Computed values

Crystal; Symmetry; System; Theory; Principal ¹⁴N hyperfine value (smallest in size) [MHz]; Principal ¹⁴N hyperfine value (middle in size) [MHz]; Principal ¹⁴N hyperfine value (largest in size) [MHz]; Core-polarization part of the isotropic ¹⁴N hyperfine coupling [MHz]
BN; F-43m; v_B-Si_B associate, charge +1, spin 3/2, about Cs symmetry, nucleus: N with 2 B at 1.52 Å and 1 Si at 1.65 Å, 2.6 Å from the atom with the most spin; HSE06; 13.6; 13.9; 29.7; -5.28
2H-AlN; -; Y_Al-Li_Al associate, charge -1, spin 1/2, about Cs symmetry, nucleus: N with 4 Al at 1.89 to 1.91 Å, 2.95 Å from the atom with the most spin, mean of 2 alike; HSE06; 1.14; 1.17; 6.36; -1.57